InGaZnO4 (amorphous, quench rate = 270 K/ps), In atom (with a share of the trapped electrons; neighbours O at 2.07, 2.07 and 2.14 Å; nearest metal In at 2.66 Å; 2.84 Å from the defect) at an O vacancy holding one H (charge -1; as H on metal; the missing O was bonded to 1 In, 1 Ga and 1 Zn; nearest metals Zn at 1.5 Å, Ga at 2.0 Å, In at 2.8 Å, In at 3.2 Å and Ga at 3.3 Å); r²SCAN ΔSCF (remark: not checked against measurements; a learned potential made the glass; it may ionize in a larger cell; metals trap two of the electrons, and in HSE06 such forms are almost never as stable as charge +1; without the cell's charged background, about 0.2 eV higher per unit of positive charge); In 3d binding energy relative to the average for indium in the defect-free film: -0.46 eV